Calculated properties

RuAl2 [I4/mmm], -2.25% uniaxial strain along [110] / MACE-MPA-0 (machine-learned potential) (remark: without LO-TO splitting) / highest-frequency Γ mode without LO–TO splitting: 425 cm-1
fct FePt, uniaxial [100] strain of +3%, laterally clamped / r²SCAN (remark: without LO-TO splitting) / highest-frequency Γ mode without LO–TO splitting: 223 cm-1
Mg2YNi2 [I4/mmm] / HSE06 (remark: without LO-TO splitting) / highest-frequency Γ mode without LO–TO splitting: 343 cm-1
CHfN3Zr3 [Pmm2] / GGA-PBEsol (remark: without LO-TO splitting) / highest-frequency Γ mode without LO–TO splitting: 592 cm-1
RbScSnBr6 [P312] / MACE-MPA-0 (machine-learned potential) (remark: without LO-TO splitting) / highest-frequency Γ mode without LO–TO splitting: 232 cm-1
PbSi5 [C2/m], -1.2% equibiaxial strain in (001) / PET-OMAD-S (machine-learned potential) (remark: without LO-TO splitting) / highest-frequency Γ mode without LO–TO splitting: 490 cm-1
AgHS [Aem2], -1.5% equibiaxial strain in (100) / HSE06+D3 (remark: without LO-TO splitting) / highest-frequency Γ mode without LO–TO splitting: 2558 cm-1
Al2As2GaP [I-4m2] / GGA-PBEsol (remark: without LO-TO splitting) / highest-frequency Γ mode without LO–TO splitting: 415 cm-1
CrFeW2 [Fm-3m] / r²SCAN (remark: without LO-TO splitting) / highest-frequency Γ mode without LO–TO splitting: 287 cm-1
CuPRu [F-43m] / SevenNet-l3i5 (machine-learned potential) (remark: without LO-TO splitting) / highest-frequency Γ mode without LO–TO splitting: 305 cm-1
Ga3In2Bi5 [I-4m2], +0.8% biaxial strain in the (100) plane / r²SCAN (remark: without LO-TO splitting) / highest-frequency Γ mode without LO–TO splitting: 183 cm-1
CsNa2TlCl4 [P2/m] / GGA-PBEsol (remark: without LO-TO splitting) / highest-frequency Γ mode without LO–TO splitting: 171 cm-1